DFT-PBE predicts that Fe3In in Pm-3m has a lowest zone-center optical phonon frequency (negative if imaginary) of 131.1 cm^-1.
DFT-PBE predicts that GeZr2SiO8 in Cmm2, no. 35 has a lowest zone-center optical phonon frequency (negative if imaginary) of 29.78 cm^-1, a one-third of the trace of the high-frequency dielectric tensor of 4.816 and a long-wavelength refractive index n∞ averaged over polarisation directions of 2.195.